First-principles data

When the etch step (*Ge)SiF3 + *Ge-F → *Ge + *Ge + SiF4(g) (SiF4 leaving, with a neighbour's F; once the site has reacted with 2 F2; Ge in place of two of the site's Si neighbours) on Si(100)(2×1)-F, one F atop each dimer atom (simulation cell with a 1.18 nm² cross-section parallel to the surface) is calculated with transition-state theory on HSE06-D3(BJ)//r²SCAN+rVV10 with a ωB97M-V cluster correction (remark: r2SCAN+rVV10 missed its lab check on barriers), the log10(k/s⁻¹) for barrier crossing at 25 °C is 1.9, the log10(k/s⁻¹) for barrier crossing at 250 °C is 6.6 and the log10(k/s⁻¹) for barrier crossing at 600 °C is 9.1.